Calculated properties

PBE0 gives PtSSe [No. 156] a calculated energy band gap of 1.1 eV.
PBEsol predicts that Co4PtGe [P-6m2] has a formation energy per atom of 0.0 eV atom⁻¹.
r2SCAN predicts that Na2FBr [No. 166] has a calculated E_g (direct) of 3.754 eV.
LDA gives InCuO [No. 12] an electronic DOS in a window of about ±0.4 eV centered on the Fermi energy of 0.228 states/eV per atom.
PBE gives NaLiNb2Se6 [No. 155] an a-axis length of 6.934 angstrom, a lattice parameter c of 17.09 angstrom, a crystal density of 4.828 g/cm3 and a mean nearest-neighbor separation of 2.584 angstrom.
SevenNet-l3i5+D3(BJ) (machine-learned potential) predicts that ScInN2 [P4/mmm] (-2% uniaxial strain along [110]) has a ΔE vs. the undeformed cell of 4.695 meV/atom and a uniaxial stress (tension positive) of -6.431 GPa.
HSE06@PBE predicts that rutile germania [No. 136] (biaxially strained by +0.5% in the (001) plane) has a calculated energy band gap of 3.4 eV. Experimentally, unstrained GeO2 (rutile, P42/mnm) has a band gap of 4.6 eV.
r2SCAN+rVV10 predicts that niobium ditelluride [No. 160] has a lowest zone-center optical phonon frequency (negative if imaginary) of 100.0 cm^-1.
r2SCAN predicts that a freestanding sheet of ReSSe (remark: doubtful) has a vacuum work function of 4.2 eV.
PBEsol gives ordered Si1.5Ge0.5C [No. 119] ((001) in-plane biaxial strain of -4.5%, no out-of-plane cell relaxation) (remark: doubtful) a ΔE vs. the undeformed cell of 63.65 meV/atom.
SevenNet-0 (machine-learned potential) gives Mg3CdZn2S6 [No. 6] a lowest zone-center optical phonon frequency (negative if imaginary) of 55.12 cm^-1.
PBE gives GaAl2P3 [No. 156] a C33 of 163.2 GPa and a C44 of 42.74 GPa.
CHGNet 0.3.0 (machine-learned potential) gives a sheet of CdHgBr4 (+1.6% uniaxial strain in its plane, at right angles to a shortest lattice vector) (remark: doubtful: it relaxed to a cell whose proportions differ from the given one's by over 8%) a ΔE vs. the undeformed cell of 0.215 meV/atom and an in-plane uniaxial stress (+ tensile, − compressive) of 0.070 N/m.
LDA (VWN) gives MoTaSe4 [P-6m2] an electronic DOS in a window of about ±0.2 eV centered on the Fermi energy of 0.451 states/eV per atom.
PBE predicts that cubic BZO [No. 221] ((111) in-plane biaxial strain of +2%, no out-of-plane cell relaxation) has a ΔE vs. the undeformed cell of 12.09 meV/atom and a mean in-plane stress σ_∥ (positive = tensile) of 6.487 GPa.
optB88-vdW gives Au3CuSn4 [No. 12] (biaxially strained by -1% in the (001) plane) a volume of 23 Å³ per atom.